* Sr2MgZn in R3m, (11-20) surface, 9.5 Å film: v2-sregTM density of states within about 0.2 eV of the Fermi level 1.093 states/eV per atom
* PtPd6Ag in Fm-3m: DFT-PBEsol density of states within about 0.4 eV of the Fermi level 1.339 states/eV per atom
* PdYAs, (100)-cut slab, ~14 Å thick, indexed on the ordered crystal's axes, outermost Y replaced by Lu: HSEsol calculated band gap 0.00 eV
* Al₂CuHf in P4/mmm, neutral vacant copper site, supercell size: 32 atoms: SG4 density of states within about 0.4 eV of the Fermi level 0.396 states/eV per atom
* Ni₃Pt₅Si₈ in Pm, neutral vacant silicon site (site 6 of 8), supercell size: 32 atoms: DFT-r2SCAN mean outward shift of the defect site's first shell of neighbours -0.013 Å, largest shift of a host atom 0.102 Å
* FeSr₂O₃(010) in Immm, 7.6-Å-thick slab: MVS magnetic moment 0.67 μB/atom
* Nb₂ZrHfSi₂(100) in I4mm, 7.6-Å-thick slab: vdW-DF3-opt1 (remark: doubtful: it includes the strain energy of another functional's geometry) surface energy 2.64 J/m2
* wolframite-type FeMoO4 in P2/c, (110) surface, 3.6 Å film: DFT-HSE06 magnetic moment 0.67 μB/atom